Calculated properties

Calculations on the reaction Sn(OiPr)* + iPrOH(g) → Sn(OiPr)2* + H* (on O) at a top Sn atom (originally bonded to 5 O) on (110)-oriented rutile SnO2 with a bare surface (1.29 nm² supercell) with RPBE//r2SCAN+rVV10 (remark: not checked against measurements; a state may be metastable; sensitive to the slab's thickness) yield a ligand uptake energy (negative = exothermic) of 0.49 eV.
With r2SCAN+rVV10, we obtain for the reaction Ga* + PMe3(g) → Ga(PMe3)* at a top Ga atom (originally bonded to 5 F) on amorphous GaF3 (1.39 nm² cell) (remark: not checked against measurements; a state may be metastable; one site of one small amorphous model) a ligand uptake energy (negative = exothermic) of -1.92 eV.
Calculations on the reaction Al(CO)* + CO(g) → Al(CO)2* at a top Al atom (originally bonded to 6 F) on six-coordinate site of α-AlF3(01-12) (1.92 nm² supercell) with RPBE//r2SCAN+rVV10 (remark: not checked against measurements; a state may be metastable) yield a ligand uptake energy (negative = exothermic) of 2.30 eV.
Calculations on the reaction Y* + F* + Sn(acac)2(g) → Y(acac)* + SnF(acac)(g) at the added Y atom (originally bonded to 6 F) on (010) YF3 with one additional YF3 unit (1.66 nm² supercell) with rev-vdW-DF2//r2SCAN+rVV10 (remark: not checked against measurements) yield a ligand uptake energy (negative = exothermic) of -0.59 eV.